DFT results

[PBEsol (partly with r2SCAN force constants) + T-matrix and Boltzmann transport] ZnInGaO4 in R3m, Pb_Zn, ordered structure, charge state +2, phonon-carrier scattering neglected, defect concentration 1×10²⁰ cm⁻³, directionally averaged (remark: the same calculation in r2SCAN missed its lab check on dopants that give free carriers; the defect's scattering is probably a little low; the real, disordered material conducts heat much less well): lattice thermal conductivity at 200 K = 24.1 W/(m K), lattice thermal conductivity at 400 K = 11.9 W/(m K), lattice thermal conductivity at 600 K = 8.09 W/(m K)
[r2SCAN + T-matrix and Boltzmann transport] diamond cubic Si in Fd-3m, Ni_Si, defect charge -1, spin moment 1 μB, 1×10²⁰ defects per cm³, phonon-electron scattering not included (remark: this method missed its lab check on dopants that give free carriers; leaves out scattering by the defect's spin or reorientation; rough, as its electronic state depends on the k-points; sensitive to a small gap between the defect's levels): lattice thermal conductivity at 200 K = 57.1 W/(m K), lattice thermal conductivity at 400 K = 37.8 W/(m K), lattice thermal conductivity at 600 K = 29.2 W/(m K)